Calculated properties

| Crystal | Symmetry | System | Method | Remark | Result |
|---|---|---|---|---|---|
| (In, Lu)-codoped AlN in the rocksalt structure (4.17% and 4.17% of cation sites, respectively) | - | relaxed lattice parameters and positions (zero stress), one Al$_{44}$In$_{2}$Lu$_{2}$N$_{48}$ SQS, no configurational averaging | GGA-PBEsol | not checked against measurements | a-axis lattice constant 4.115 Å |
| bare Rh(111) surface | - | ordered monolayer of the phosphonic acid C8H19O3P (R-PO(OH)2 → RPO3* + H2, R = octyl), 4.02 molecules/nm², 1 per cell | rev-vdW-DF2 | - | gauche defect count of the molecular tails 0 per cell; mean number of adsorbate–substrate bonds 3 per molecule; mean molecule–substrate oxygen–rhodium bond distance 2.04 Å |
| CH3CH2O adsorbed on Ru(0001) precovered with 1.9 chd per nm² | - | 1.59 nm² cell, chd: 1,3-cyclohexadiene | rev-vdW-DF2 | this method missed its lab check on clean surfaces; the clean surface's cell may differ in width | shift in adsorption energy vs. the clean surface (positive if weaker) 0.18 eV |
| reaction CO* → C* + O* on Al/Cu-terminated η2-CuAl(001) (axes b < c < a) | - | - | optB88-vdW//rev-vdW-DF2 | the same calculation in rev-vdW-DF2 missed its lab check; the surface itself rearranges | intrinsic activation energy of the surface step, from the adsorbed reactant 0.79 eV; transition-state level on the energy profile, with the gas-phase reactant as zero -0.01 eV |
| gaseous Ti(NMe2)3(OSiH3)⁺ | - | doublet, cation of: tris(dimethylamido)(siloxo)titanium | ωB97X-D3(BJ) | - | largest ∠N–Ti–O 116 ° |
| α-cristobalite SiO$_{2}$(101) with a single-silanol density of 4.9 nm⁻² | - | band of the Si-O stretch of OH bonded to Si (mixed with the bend of OH bonded to Si; motion of the slab's own bonds; the lower in wavenumber of 2 such; one mode per cell) at the reacting site after the step Hf-O-H* + SiMe3(NMe2) → Hf-O-SiMe3* + HNMe2 (earlier: HfCl4 binds at O-H and loses Cl as HCl, then H2O replaces the grafted group's Cl with OH, releasing HCl (three times)), cell covering 1.6 square nanometres | r2SCAN+rVV10 | the product may have lower forms | average bond length for the stretching mode 1.628 Å; Cartesian harmonic force constant k coupling the two atoms along their bond 26.5 eV/Å²; contribution of the assigned motion to the band 45 % |
| SiO2 on Si0.75Ge0.25(001) strained to Si | - | Si dangling bond (backed by two Si and one Ge, a model of the Pb1 centre) near the interface, 1.0 Å into the Si0.75Ge0.25 from interface 1, total charge 0, reaction: Si-Cl + H2O → Si-OH + HCl | r2SCAN+rVV10 + transition-state theory with a kT/h prefactor | one path at one site in one model; an end point may not be fully relaxed; not checked against measurements | log10 of the zero-point-energy-corrected forward reaction frequency in Hz (s⁻¹) at 125 °C -1.5; log10 of the zero-point-energy-corrected forward reaction frequency in Hz (s⁻¹) at 400 °C 4.6; zero-point-corrected log10 of the reverse reaction rate in s⁻¹ at 125 °C 3.3; zero-point-corrected log10 of the reverse reaction rate in s⁻¹ at 400 °C 7.5 |
| HfO2 | Pca21 | C on O's site next to a vacancy of O, charge +2, at a 3-fold site of O, C1 symmetry, local vibrational mode: the only one, an asymmetric O-C-Hf stretch | r²SCAN | - | mode kinetic energy fraction on the defect C 0.73; fraction of the mode's kinetic energy on one O atom 1.51 Å from the defect C atom 0.24 |
| the reaction CH3CH(CH3)OH* → CH3C(CH3)OH* + H* on Mo(110) precovered with 4.5 N(CH3)2 per nm² | - | 1.12 nm² cell | RPBE//rev-vdW-DF2 | the layer rearranges into a higher form than its reference, and a lower one may exist | transition-state level on the energy profile, with the gas-phase reactant as zero 3.31 eV |
| amorphous indium gallium zinc oxide with an atomic ratio of In:Ga:Zn = 2:3:1 | - | O atom (bonded to 2 In and 2 Zn; 3.72 Å from the defect) at an O vacancy (charge 0; the missing O was bonded to 1 In and 2 Ga; nearest metals In at 1.6 Å, Ga at 1.8 Å, Ga at 2.1 Å, In at 2.9 Å and In at 3.6 Å) | r²SCAN | such values missed their lab check; a learned potential made the glass | ¹⁷O quadrupole coupling C_Q (eQV_zz/h) -1.88 MHz; electric-field-gradient (EFG) asymmetry η 0.68 |
| one HF molecule on free-standing graphene with a V$_{2}$ defect whose 4 edge carbons are exchanged for N | - | - | rev-vdW-DF2 on r2SCAN+rVV10 geometries | r2SCAN+rVV10 missed its lab check on the few such cases measured; partly strain, at r2SCAN+rVV10's lattice constant | ΔE (free gas → permeation TS) 2.89 eV; penetration barrier relative to the physisorption minimum 3.55 eV |
| amorphous phase of Ir$_{50}$Ta$_{50}$ | - | melted and then quenched | GGA-PBEsol | a learned potential made the glass | DOS at the Fermi level 0.70 states/(eV atom) |
| WSi2 | I4/mmm | Re migration by the vacancy mechanism, on W's site, paired with a vacancy of W | PBEsol on r2SCAN geometries | not checked against measurements; a structure wasn't relaxed in its final electronic state; an upper bound; activation energies built on it missed their lab check | barrier to migration parallel to the (001) plane 6.95 eV; upper limit on the migration energy for diffusion in all three dimensions 9.72 eV; peak energy of the highest impurity–vacancy exchange step, measured from the most strongly bound impurity–vacancy pair 6.59 eV |
| Si–Cl bond scission via acid hydrolysis with H$_{3}$O⁺(aq) in the post-halogen-etch silicon model cluster Si(SiH$_{3}$)$_{3}$–Cl | - | with 4 extra explicit water molecules and 1 M etchant, via an associative route | r2SCAN-D4/SMD//B3LYP-D4 | this method missed its lab check; probably too high, as the hydronium must stay beside the bond | free energy of the pre-reaction complex with respect to the isolated reactants at 25 °C 33.5 kJ/mol; Gibbs free energy of the intermediate (adduct) relative to the separated reactants at 25 °C 49.4 kJ/mol; free energy at 25 °C of the transition state TS2 for Si–Cl cleavage with 2-fold H transfer relative to the reactants at infinite separation 49.0 kJ/mol; relative Gibbs energy of the post-reaction complex (25 °C, separated reactants as zero) 37.6 kJ/mol |
| pristine (0001) facet of β-phase Si$_{3}$N$_{4}$ | - | etch step *Si + *NH2 + HBr(g) → *Si-Br + NH3(g) (HBr turning NH2 into NH3; once the site has reacted with 2 HBr), computational cell spanning 1.50 nm² in the surface plane | r2SCAN+rVV10 | a ligand bridges two atoms, which the equation doesn't show; the surface is metastable, as it has a lower form | vacuum-referenced energy of the slab's highest occupied state after reaction and desorption of any volatile product -6.30 eV; lowest unoccupied energy level of the slab relative to vacuum after the reaction step and removal of any gaseous product -3.49 eV; Δμ$_{⊥}$ per cell (outward positive, post-step minus pre-step surface, any gas product gone) -0.07 e Å |
| InGaZnO$_{4}$ (amorphous, quench rate = 3 K/ps) | - | hydroxyl's O at interstitial H (charge +1) | LAK with a full core hole on r2SCAN geometries | such values missed their lab check; a learned potential made the glass; some sites include a lasting rearrangement of the glass | mean O K-edge XAS centroid shift over 33 sites, relative to the same atom in the defect-free structure 0.98 eV; shift in the centre of gravity of the O K-edge absorption with respect to the same atom in the absence of the defect, minimum across 33 sites 0.42 eV; first-moment (centroid) shift ΔE of the O K-edge absorption versus the same atom in the defect-free host, highest of 33 sites 1.35 eV; O K-edge NEXAFS centroid shift scatter (1σ, N = 33 sites) 0.25 eV; per-atom defect-induced shift of the O K-edge centroid, averaged over the 3 O sites coordinated by 2 In 1.02 eV; O K-edge absorption centroid shift relative to the same atom without the defect, averaged over the 5 sites coordinated by 2 In and 1 Zn 0.84 eV |
| hafnon (hafnium silicate) | - | Si$_{Hf}$-Si$_{Hf}$ associate, q = 0 | r²SCAN | - | mean Bader charge per atom for 2 O atoms lying 1.3 Å from the defect center -1.60 e; mean Bader charge per atom for 2 Si atoms lying 2.1 Å from the defect center 3.22 e; mean Bader charge per atom for 2 O atoms lying 2.4 Å from the defect center -1.59 e; O Bader charge averaged over 2 atoms of the type with the lower signed value among 2 types 2.8 Å from the defect center -1.58 e; mean net Bader charge of 2 oxygen atoms located 2.8 Å from the center of the defect (algebraically higher of 2 site types there) -1.47 e; mean Bader charge per atom for 2 O atoms lying 3.4 Å from the defect center -1.57 e |
| wurtzite GaN | P63mc | Cd on Ga's site next to a vacancy of Ga, net spin 2 μB at charge -2 and 1 μB at charge -3 | DD-r2SCAN | the pair isn't bound at some charges; such values missed their lab check | E$_{em}$ for electron capture at q = -2 (vertical, if radiative) 0.61 eV; vertical defect-to-conduction-band transition energy, initial charge -3 1.87 eV; vertical optical emission energy, defect to valence band, charge -3 before capture 1.83 eV; vertical hole photoionization energy of the defect in charge state -2 3.08 eV |
| non-crystalline HfO$_{2}$ on top of a single WS$_{2}$ monolayer | - | Hf atom (bonded to 5 O at 1.90 to 2.12 Å; 2.2 Å from the defect's centre; 5.2 Å into the amorphous HfO2 from the interface) at an O vacancy (charge +2; 3.2 Å into the amorphous HfO2 from the interface) in a stack | r2SCAN ΔSCF on HSE06+D3(BJ) geometries | atoms' shifts narrowly missed their lab check; one small model of the interface; the frozen core made Hf's shifts 21% too large in test molecules | Hf 4f binding energy shift relative to the average inside the defect-free amorphous HfO$_{2}$ 0.66 eV |
| a free-standing (011) film of 8 cation layers cut from monoclinic (P21/c) Hf0.5Zr0.5O2 | - | Hf and Zr in alternate planes, with 1 HCl taken up on each face per 38 Å² cell | r2SCAN+rVV10 | not checked against measurements; sensitive to the arrangement of H | average net cation charge from Bader analysis in cation layer 1, counted from the termination with the higher vacuum level 2.63 e; average net cation charge from Bader analysis in cation layer 2, counted from the termination with the higher vacuum level 2.66 e; average net cation charge from Bader analysis in cation layer 3, counted from the termination with the higher vacuum level 2.66 e; average net cation charge from Bader analysis in cation layer 4, counted from the termination with the higher vacuum level 2.66 e; average net cation charge from Bader analysis in cation layer 5, counted from the termination with the higher vacuum level 2.66 e; average net cation charge from Bader analysis in cation layer 6, counted from the termination with the higher vacuum level 2.66 e |
| clean C54-TiSi$_{2}$(001) slab | - | surface Ti atom (bonded to 8 Si, and to F of the adsorbate; 0.1 Å above the adsorbate-free surface's top heavy atom; one of 2 alike) beside intact adsorbed TiF4, at a coverage of 0.64/nm² | PBEsol ΔSCF on r2SCAN+rVV10 geometries | its lab check passed, but had no case like this; the thin slab distorts; the surface is metastable, as it has a lower form; its calibration, in a metal, may not carry over | Ti 2p3/2 BE (vs. E$_{F}$, one-point calibration to experiment) 454.22 eV |
| amorphous indium gallium zinc oxide with an atomic ratio of In:Ga:Zn = 1:3:2 | - | O atom (of those within 4 Å) whose 1s level changes most at an O vacancy (charge 0) | r2SCAN with half a core hole | such values missed their lab check; a learned potential made the glass; some sites include a lasting rearrangement of the glass | O K-edge NEXAFS centroid shift scatter (1σ, N = 32 sites) 0.25 eV; O K-edge absorption centroid shift relative to the same atom without the defect, averaged over the 10 sites coordinated by 2 Ga and 1 Zn 0.10 eV; O K-edge absorption centroid shift relative to the same atom without the defect, averaged over the 5 sites coordinated by 1 Ga and 3 Zn -0.01 eV; ΔE$_{centroid}$(O K-edge), defect minus pristine at the same atom, mean of 4 sites bonded to 1 In, 2 Ga and 1 Zn -0.14 eV; ΔE$_{centroid}$(O K-edge), defect minus pristine at the same atom, mean of 3 sites bonded to 1 In, 1 Ga and 1 Zn 0.07 eV |
| amorphous ternary oxide containing indium and zinc in a mole ratio of 2 to 1 | - | In atom (bonded to 5 O; to 6 O without the defect; 1.80 Å from the defect) at an O vacancy with one H 3.7 Å away (charge -1; as H on metal; the missing O was bonded to 1 In and 2 Zn; the metals nearest to the vacant site are Zn at 1.7 Å, In at 1.8 Å, Zn at 1.8 Å, Zn at 3.0 Å and In at 3.4 Å) | LAK on r2SCAN geometries | such values missed their lab check, which had only other elements; a learned potential made the glass; it may ionize in a larger cell; metals trap two of the electrons, and in HSE06 such forms are almost never as stable as charge +1 | C_Q(¹¹⁵In) 176 MHz |
| a Ga vacancy near the interface of pseudomorphic Al0.25Ga0.75N on GaN(0001) | - | 3.6 Å into the GaN from interface 1, the Ga face, (0001), of GaN against Al0.25Ga0.75N, at a site bonded to 4 N | r²SCAN | one site in one model; one charge is only metastable; the defect moves or rebonds away from this site; a broken-symmetry spin state; the same calculation in HSE06 missed its lab check | +2/+1 CTL relative to the GaN VBM -0.05 eV |